Ti<sub>2</sub>V<sub>4</sub>MoWSi<sub>4</sub> (No. 8)
functional: PBEsol
longitudinal wave speed c<sub>L</sub> in a polycrystal: 6.216 km/s
transverse sound velocity v<sub>t</sub> of the polycrystalline aggregate: 2.910 km/s
elastic Debye temperature θ<sub>D</sub>: 407.8 K

AlGaSbAs (No. 65)
functional: PET-OMAD-S (machine-learned potential)
longitudinal wave speed c<sub>L</sub> in a polycrystal: 4.142 km/s
transverse sound velocity v<sub>t</sub> of the polycrystalline aggregate: 2.077 km/s
elastic Debye temperature θ<sub>D</sub>: 230.8 K